Simulation summary

Q: What does HSE06 hybrid DFT give for an ultrathin sheet of HfS₂ (strained +0.75% along both in-plane axes)?
A: The calculated bandgap is 2.12 eV.

Q: What does r²SCAN+D3(BJ) give for trigonal ZnMgAsI (P3m1)?
A: The calculated direct band gap is 1.020 eV.

Q: What does r²SCAN+D3(BJ) give for trigonal HfSn₂S₆ (P3̄m1)?
A: The volume per atom is 22.7 Å³/atom.

Task: estimate the r2SCAN meta-GGA result for LiCuHf4S8 (F-43m).
Answer: density of states N(E) averaged over approximately E_F ± 0.4 eV 0.348 states/eV per atom